First-principles data

Compound  Case  Method  Remark  log10 θ_mol,eq (fractional, non-reactive) at 250 °C
a-TiO2 with an OH site density of 4.1 sites/nm²  dicarbonyl(cyclopentadienyl)(ethyl)ruthenium adsorbed, supercell area 1.46 nm², p_gas = 10 Pa  transition-state theory on optB88-vdW//r2SCAN+rVV10  not checked against measurements; one patch of a glass that a learned potential made  -3.7
amorphous HfO2 with 6.7 OH per nm²  tetrakis(dimethylamido)hafnium adsorbed, 1.19 nm² cell, gas at 10 Pa  transition-state theory on ωB97M-V//r2SCAN+rVV10  not checked against measurements; includes a rearrangement of the surface; one patch of a glass that a learned potential made  -0.1